First-principles data

Fm-3m SrF2(110) on I-42d AgGaS2(101) | r2SCAN+rVV10 | W_sep 0.484 J m⁻² | closest atomic contact across the interface 1.89 Å | interface dipole -1.33 eV
Fm-3m BaF2(111) on Pnma YCuS2(001), fit 2 | r2SCAN+rVV10 | W_sep 0.325 J m⁻² | closest atomic contact across the interface 2.05 Å | interface dipole -0.568 eV
Pm-3m CsBr(110) on F-43m CdSe(110) | r2SCAN+rVV10 | W_sep 0.360 J m⁻² | closest atomic contact across the interface 3.03 Å | interface dipole -2.09 eV
orthorhombic MgSiN2(010) covered by tetragonal ZrO2(001) | r2SCAN+rVV10 with HSE06 band edges | barrier height for holes going from ZrO2 to MgSiN2 -1.28 eV | barrier height for electrons going from MgSiN2 to ZrO2 -1.17 eV